[harmonic transition-state theory on optB88-vdW//rev-vdW-DF2] MoI3(a) → MoI2(a) + I(a) on the Mo(321) facet (remark: the same calculation in rev-vdW-DF2 missed its lab check on barriers): log10 of the backward rate constant in s⁻¹ (300 °C, per site at unit coverages) = 10.5
[harmonic transition-state theory on rev-vdW-DF2] step in which adsorbed TiBr4 and adsorbed SiH3 react to give adsorbed TiBr3 and adsorbed SiH3Br on Si-terminated C54-TiSi2(111) (remark: this method missed its lab check on barriers; a pose with a barely broken bond is lower): log10 of the backward rate constant in s⁻¹ (300 °C, per site at unit coverages) = 9.5
[harmonic transition-state theory on RPBE//rev-vdW-DF2] reaction Ru(EtCp)(dmpd)* + H* → Ru(dmpd)* + EtCpH* on Ru(0001), EtCpH: 1-ethylcyclopentadiene, dmpd: 2,4-dimethylpentadienyl (remark: the path may rise further; only an estimate, as no saddle converged): log10 of the backward rate constant in s⁻¹ (300 °C, per site at unit coverages) = -4.9
[harmonic transition-state theory on RPBE//rev-vdW-DF2] N2* → 2 N* on O-precovered Rh(111) (9.9 O/nm²), 1.01 nm² cell (remark: the layer rearranges into a higher form than its reference, and a lower one may exist; the barrier may be too high, as the path starts above the reactants' lowest state; the search may have missed a lower arrangement of the layer): log10 of the backward rate constant in s⁻¹ (300 °C, per site at unit coverages) = 0.9